formula  system  theory  remark  segregation energy from an interstitial site in bulk NiSi2 (negative if bound) [eV]
interstitial C at the coincidence interface of Si-terminated NiSi2(111) with N-terminated TiN(111)  most stable interstitial site, one solute atom per 0.88 nm², matched at 7:12 surface cells, rotated by 10.9°, TiN strained by -2.8% and -2.8%  r2SCAN  not checked against measurements; an idealized interface, with no sites tried inside the TiN  -2.31